Simulation summary

Crystal; Symmetry; System; Functional; Remark; Result
orthorhombic Zr3AlO; #63; -; r2SCAN meta-GGA; -; "lattice constant a 3.389 Å; lattice constant b 11.43 Å; lattice constant c 8.901 Å"
stannite-type Cu2CdSiTe4; -; vanadium dopant on a Cd site, 1-in-4 replacement; r2SCAN meta-GGA; -; "lattice constant a 6.145 Å; lattice constant c 11.78 Å; mean distance from the doped site to its 4 nearest neighbours 2.728 Å; change in volume per atom -0.759 %"
monoclinic Ta2W3S5Se5; #8; -; rVV10; -; density of states within about 0.4 eV of the Fermi level 0.278 states/eV per atom
tetragonal WPt5Zn4; #123; (110) face, 5.9 Å thick; HSE06 hybrid DFT; doubtful: it includes the strain energy of another functional's geometry; surface energy 1.99 J/m2
CaB2C2; I4/mcm; (100) surface, 10.7 Å film; DFT (PBEsol); -; surface energy 2.56 J/m2
monoclinic HfNi2Te3; #12; (001) face, 7.1 Å thick; r²SCAN+rVV10; -; work function 4.77 eV
tetragonal BaMg2Au3; #123; -; mBEEF; -; density of states within about 0.4 eV of the Fermi level 0.421 states/eV per atom
hexagonal Sr2Mg6Zn3; #189; (10-10) face, 14.7 Å thick; WC; doubtful: it includes the strain energy of another functional's geometry; surface energy 0.87 J/m2
V8Mo; I4/mmm; (100) surface, 13.4 Å film; r2SCAN meta-GGA; -; work function 3.73 eV
monoclinic IrS2O8; #12; -; DFT-LDA; doubtful: the moment doesn't fit the electron count, so bands are partly filled on this k-mesh; largest spin moment on one atom 0.477 μB
orthorhombic ZrSnTe4; #36; atomically thin sheet, 1 ML; rev-vdW-DF2; -; ionization potential 4.91 eV
monoclinic ordered AlP0.5As0.5; #12; -; DFT-LDA; -; density of states within about 0.4 eV of the Fermi level 0.224 states/eV per atom
monoclinic Sr2Pd2In3; #12; (001) face, 20.9 Å thick; DFT (PBEsol); -; density of states within about 0.2 eV of the Fermi level 0.526 states/eV per atom
cubic LaOH; #216; -; SevenNet-l3i5 (machine-learned potential); -; volume 15.3 Å³/atom
Hf5AlPb2; -; (101) surface slab, around 7 angstroms thick, outermost lead swapped out for germanium; HSE06 hybrid DFT; -; density of states within about 0.2 eV of the Fermi level 0.558 states/eV per atom
cubic Sc6AlGaO; #216; -; DFT-LDA; -; volume 17.6 Å³/atom